Calculated properties

Compound; Case; Functional; Remark; Result
bare Ru(0001); one impact of a neutral 25 eV Ar atom, incident along the normal, on a line that passes 0.77 Å from Ru at the top and 1.30 Å from Ru 2.0 Å below the top, slab at 0 K; r2SCAN molecular dynamics; "not checked against measurements; one trajectory, not a mean"; number of the slab's bonds left broken 0.00
bare (100) face of Si0.5Ge0.5 reconstructed into a p(2×2) pattern of tilted dimers; one impact of a neutral 15 eV Ar atom, incident along the normal, aimed at a point 0.1 Å from the highest atom, which is Ge, on a line that passes 0.09 Å from Ge at the top and 1.84 Å from Ge 1.7 Å below the top, slab at 0 K; r2SCAN molecular dynamics; "not checked against measurements; the slab is thin for this impact; not converged with the k-mesh; one trajectory, not a mean"; "number of the slab's bonds left broken (between the atoms that remain, after relaxing) 6; number of new bonds in the slab (between the atoms that remain, after relaxing) 12"
bare monoclinic HfO2(-111) slab; one impact of a neutral 25 eV C atom, θ = 0°, aim point 0.1 Å from the topmost Hf atom, impact parameters 1.69 Å to O at the top and 0.10 Å to Hf at 0.9 Å below the top, T = 0 K; PBEsol molecular dynamics; "not checked against measurements; one trajectory, not a mean"; number of the slab's bonds left broken 0.00
Si(100)-(2×1), with one OH and one H on each dimer, and every OH on the same side of the row, after 3.4 exchanges per nm² of OH for Cl; one impact of a neutral 25 eV Ar atom, impinging normally, impact parameters 1.39 Å (Cl, 1.9 Å above the top) and 1.74 Å (Si, 0.1 Å below the top), slab 0 K; r2SCAN molecular dynamics; "not checked against measurements; a longer run might end differently; one trajectory, not a mean"; "number of the slab's bonds left broken (between the atoms that remain, after relaxing) 2; number of new bonds in the slab (between the atoms that remain, after relaxing) 1"
hydroxylated α-Al2O3(0001), with 15.3 bridging OH per nm²; one impact of a neutral 25 eV Ar atom, incident along the normal, on a line that passes 1.44 Å from H 0.8 Å above the top and 0.95 Å from O at the top, slab at 0 K; r2SCAN molecular dynamics; "not checked against measurements; a longer run might end differently; one trajectory, not a mean"; number of the slab's bonds left broken 0.00
Si–H- and NH-bearing β-Si3N4(0001) (6.0 and 6.0 per nm² respectively); one impact of a neutral 25 eV Ar atom, normal incidence at 0 K, aimed 0.1 Å off the highest Si, the path missing an H 1.0 Å above the top by 0.90 Å and an Si 0.1 Å below the top by 0.10 Å; r2SCAN molecular dynamics; "not checked against measurements; one trajectory, not a mean"; number of the slab's bonds left broken 0.00
MoS2 monolayer; one impact of a neutral 50 eV Ar atom, θ_i = 75° from the normal, impact parameters b_1 = 1.74 Å and b_2 = 1.81 Å (both top-layer S), T_s = 0 K; r2SCAN molecular dynamics; "not checked against measurements; one trajectory, not a mean"; number of the slab's bonds left broken 0.00